Computed values

LaPt2Al2 (104) surface (P4/nmm, No. 129) | DFT (PBEsol) | E_surf: 1.4 J m⁻²
Zr9O2N4 (11-23) surface (P-3c1, No. 165) | r2SCAN meta-GGA | adsorption energy of intact H2 (r²SCAN): -0.43 eV